DFT results

TaZr3C4 [R-3m], V_Zr× (site 1 of 2), 32-atom cell, from the pure elements by PET-MAD-S 1.6 (machine-learned potential) → formation energy 8.01 eV
YSc2In2N5 [R-3m], neutral In-on-Sc antisite, 30-atom cell, from the pure elements by DFT (PBEsol) → formation energy 4.47 eV
ordered Hf0.25Zr0.75O2 [P-4m2], V_O× (site 4 of 4), 48-atom cell, from the pure elements by DFT (PBEsol) → formation energy 5.95 eV
Zr2CSe [R-3m], Se_C×, 28-atom cell, from the pure elements by DFT (PBEsol) → formation energy 1.11 eV